Calculations on a C atom (bonded to 2 H, C and S) of intact adsorbed EtSH on amorphous Ta2O5 with 4.7 OH per nm² (coverage 0.79 per nm²) with HSE06 ΔSCF on r²SCAN+rVV10 geometries (remark: not checked against measurements; one small patch, and a learned potential made the glass; the surface is metastable, as it has a lower form) yield a C 1s chemical shift relative to C bonded to 2 H, C and S in gas-phase ethyl mercaptan of -1.02 eV.
Calculations on a C atom (in C9H22N3, which has no bond to the surface; bonded to 3 H and N; one of 2 alike) of reacted N,N'-diisopropyl-N'',N''-dimethylguanidine (turned into C9H22N3 (with H from the slab, with no bond to the surface)) on hydroxylated α-cristobalite SiO2(101) (single silanols, 4.9 OH/nm²) (surface concentration Γ = 0.61 nm⁻²) with r²SCAN ΔSCF on r²SCAN+rVV10 geometries (remark: not checked against measurements; other products may be lower) yield a core-level C 1s binding-energy shift (relative to C bonded to 3 H and N in gaseous Hguan, a mean over 2 such atoms) of 0.55 eV, an initial-state part of the C 1s shift (relative to C bonded to 3 H and N in gaseous Hguan, a mean over 2 such atoms) of 1.29 eV and a final-state (screening) part of the C 1s shift (relative to C bonded to 3 H and N in gaseous Hguan, a mean over 2 such atoms) of -0.74 eV.
Calculations on a C atom (bonded to 3 H and Al; one of 2 alike) of intact adsorbed AlMe3 on fluorinated m-HfO2(-111) at a coverage of 18.3 F atoms nm⁻² (surface concentration Γ = 0.76 nm⁻²) with r²SCAN ΔSCF on r²SCAN+rVV10 geometries (remark: not checked against measurements; the surface is metastable, as it has a lower form; partly dissociated, with a bond stretched by over 18%; at best metastable, as a reacted form is lower; a bond of the surface opens) yield a C 1s core-electron binding energy shift (ΔCEBE) relative to C attached to 3 H and Al in an isolated Al(CH3)3 molecule of 0.20 eV, an initial-state contribution to the C 1s core-level shift relative to C bonded to 3 H and Al in gas-phase AlMe3 of 1.06 eV and a screening contribution to the C 1s CLS relative to gas-phase trimethylaluminum (C bonded to 3 H and Al) of -0.86 eV.
With PBEsol ΔSCF on r²SCAN+rVV10 geometries, we obtain for a C atom (in C7H9Ru; bonded to 3 H and C) of the adsorbed product of the step Ru(EtCp)2 → Ru(EtCp)* + EtCp* on bare Ru(0001) slab (surface concentration Γ = 0.99 nm⁻²) (remark: not checked against measurements; the product may have lower forms) a core-level C 1s binding-energy shift (relative to C bonded to 3 H and C in gaseous Ru(EtCp)2, after adding the adsorbate-free surface's work function) of -0.40 eV.
Calculations on a C atom (in C5H13O2Si; bonded to 3 H and O; one of 2 alike) of the adsorbed product of the step Si-H* + Si(nPr)(OMe)3 → Si-Si(nPr)(OMe)2* + MeOH on Si(100)-(2×1), with one H on each dimer atom (coverage 0.85 per nm²) with PBEsol ΔSCF on r²SCAN+rVV10 geometries (remark: not checked against measurements; the product may have lower forms) yield a core-level C 1s binding-energy shift (relative to C bonded to 3 H and O in gaseous Si(nPr)(OMe)3, a mean over 3 such atoms) of -1.31 eV.
Calculations on a C atom (bonded to 2 H, C and Al; C-C 1.53 Å, C-Al 2.01 Å) of intact adsorbed AlEt3 on hydroxylated monoclinic ZrO2(-111) surface (4.5 bridging OH/nm²) (surface concentration Γ = 0.75 nm⁻²) with HSE06 ΔSCF on r²SCAN+rVV10 geometries (remark: not checked against measurements; a bond of the surface opens) yield a C 1s binding energy shift relative to C bonded to 2 H, C and Al in gas-phase triethylaluminum of -1.63 eV.
With HSE06 ΔSCF, we obtain for a C atom (bonded to 1 H at 1.09 Å and 3 Si at 1.85 to 1.88 Å; bonded to the added H; 2.2 Å into the 4H-SiC from the interface) at a Si vacancy with added 2 H (charge -1; spin moment 1 μB; 2.1 Å into the 4H-SiC from the interface) in a stack of SiO2 film on (11-20)-oriented 4H-SiC (remark: atoms' shifts narrowly missed their lab check; one small model of the interface; the mean of any spin-split line) a ΔEB(C 1s) relative to the mean EB inside the 4H-SiC without the defect of -0.50 eV.
Calculations on a C atom (bonded to 3 H and C; one of 2 alike) of intact adsorbed iPrOH on bare Ir(111) slab (surface concentration Γ = 0.98 nm⁻²) with PBEsol ΔSCF on r²SCAN+rVV10 geometries (remark: not checked against measurements) yield a core-level C 1s binding-energy shift (relative to C bonded to 3 H and C in gaseous iPrOH, a mean over 2 such atoms, after adding the adsorbate-free surface's work function) of -0.76 eV.
With RPBE ΔSCF on r²SCAN+rVV10 geometries, we obtain for a C atom (bonded to H, C and N, and to Ta of the surface; one of 2 alike) of intact adsorbed pyrrole on bare, distorted (100) surface of cubic TaN (surface concentration Γ = 0.65 nm⁻²) (remark: not checked against measurements; the thin slab distorts; the surface is metastable, as it has a lower form; the slab is probably too thin, so it may be 0.4 eV off) a core-level C 1s binding-energy shift (relative to C bonded to H, N and C in gaseous pyrrole, after adding the adsorbate-free surface's work function) of -2.51 eV.
Calculations on a C atom (in C2H3O2, which has no bond to the surface; bonded to 2 O and C) of reacted acetic acid (split into C2H3O2 (with no bond to the surface) and H (on N)) on (3NH2 + NH3)/GaN(0001) with one adsorbate on each top-layer Ga (surface concentration Γ = 0.95 nm⁻²) with PBEsol ΔSCF on r²SCAN+rVV10 geometries (remark: not checked against measurements; the slab has an unscreened polarization field; other products may be lower) yield a C 1s core-level shift (CLS) from the line of C with bonds to 2 O and to C in gas-phase AcOH of -3.43 eV.
Calculations on a C atom (in C3H7AlO; bonded to 3 H and C; one of 2 alike) of the adsorbed product of the step O-H* + O-AlMe(OiPr)* → (O)2Al(OiPr)* + CH4 (earlier: AlMe2(OiPr) monomer binds at O-H and loses Me as CH4) on hydroxylated α-Al2O3(0001), with 15.3 bridging OH per nm² (coverage 0.73 per nm²) with PBEsol ΔSCF on r²SCAN+rVV10 geometries (remark: not checked against measurements; the product may have lower forms) yield a C 1s binding energy shift relative to C bonded to 3 H and C in gas-phase AlMe2(OiPr) of -1.69 eV.
With r²SCAN ΔSCF on r²SCAN+rVV10 geometries, we obtain for a C atom (bonded to 3 H and N; one of 2 alike) of intact adsorbed HNMe2 on bare W(110) slab (surface concentration Γ = 0.88 nm⁻²) (remark: not checked against measurements) a core-level C 1s binding-energy shift (relative to C bonded to 3 H and N in gaseous HNMe2, after adding the adsorbate-free surface's work function) of -0.73 eV, an initial-state part of the C 1s shift (relative to C bonded to 3 H and N in gaseous HNMe2, after adding the adsorbate-free surface's work function) of 1.82 eV and a final-state (screening) part of the C 1s shift (relative to C bonded to 3 H and N in gaseous HNMe2, after adding the adsorbate-free surface's work function) of -2.55 eV.
With PBEsol ΔSCF on r²SCAN+rVV10 geometries, we obtain for a C atom (in CH6AlN2; bonded to 3 H and Al) of the adsorbed product of the step N-AlMe2* + N2H4 → N-AlMe(NHNH2)* + CH4 (earlier: AlMe3 monomer binds at N-H and loses Me as CH4) on AlN(10-10) with one NH2 on each surface Al atom and one H on each surface N atom (surface concentration Γ = 1.08 nm⁻²) (remark: not checked against measurements; the product may have lower forms) a C 1s core-electron binding energy shift (ΔCEBE) relative to C attached to 3 H and Al in an isolated Al(CH3)3 molecule of -1.67 eV.
Calculations on a C atom (in C2H5; bonded to 2 H and C, and to 3 Ta of the surface) of reacted GaEt3 (split into C2H5Ga (on Ta), C2H5 (on Ta), C2H4 (on Ta) and H (on Ta)) on bare Ta(110) (coverage 0.81 per nm²) with RPBE ΔSCF on r²SCAN+rVV10 geometries (remark: not checked against measurements; other products may be lower) yield a core-level C 1s binding-energy shift (relative to C bonded to 2 H, C and Ga in gaseous GaEt3, after adding the adsorbate-free surface's work function) of -0.04 eV.
Calculations on a C atom (bonded to 3 H and O; one of 4 alike) of intact adsorbed Hf(OMe)4 on (111)-oriented TiN with one NH on every N site of the next growth layer (surface concentration Γ = 1.08 nm⁻²) with RPBE ΔSCF on r²SCAN+rVV10 geometries (remark: not checked against measurements; an idealized termination; the hole is probably overscreened in this small cell) yield a core-level C 1s binding-energy shift (relative to C bonded to 3 H and O in gaseous Hf(OMe)4, after adding the adsorbate-free surface's work function) of -3.29 eV.
With PBEsol ΔSCF on r²SCAN+rVV10 geometries, we obtain for a C atom (in C2H6In; bonded to 3 H and In; one of 2 alike) of the adsorbed product of the step O-H* + InMe3 → O-InMe2* + CH4 on hydroxylated wurtzite ZnO(10-10), with 3.0 terminal OH, 3.0 bridging OH and 3.0 H2O per nm² (coverage 0.75 per nm²) (remark: not checked against measurements; the product may have lower forms) a C 1s core-level shift relative to C bonded to 3 H and In in gas-phase InMe3 of -0.80 eV.